(101)-oriented α-cristobalite SiO₂ with 4.9 single surface silanol groups per square nanometer, etch step (*CH2)(*O)2SiF + HF(g) + HF(g) → (*CH2)(*O)SiF2 + *OH + HF(g) (HF breaking the Si-O back bond, with a second HF as the proton's relay; CH2 in place of one of the site's O neighbours), supercell cross-section 1.63 nm²
functional: HSE06-D3(BJ)//r2SCAN+rVV10
remark: not checked against measurements; a better way to the gas may need less
desorption energy of the gaseous product: 0.51 eV

amorphous Si3N4 with 4.3 NH2 and 4.3 NH per nm², etch step (*N)2(*NH)Si(NH2) + HF(g) + HF(g) → (*N)(*NH)SiF(NH2) + *NH + HF(g) (HF breaking the Si-N back bond (to *N), with a second HF as the proton's relay), at the Si that starts bonded to N at 1.71, N at 1.71, N at 1.81 and N at 1.85 Å, whose 1.81 Å bond breaks, 1.16 nm² cell
functional: r2SCAN+rVV10
remark: not checked against measurements; a better way to the gas may need less; its edge-sharing tetrahedra may be unusually reactive; one patch of a glass that a learned potential made; one site of one small amorphous model; the surface is metastable, as it has a lower form
desorption energy of the gaseous product: 0.59 eV